Q: What does DFT-r2SCAN give for monoclinic Li2MnVP2O8 (#11)?
A: The net magnetic moment μ is 0.00 μB per atom.

Task: estimate the DFT-r2SCAN result for orthorhombic Al2CrMoB2 (#38).
Answer: net magnetic moment μ 0.00 μB per atom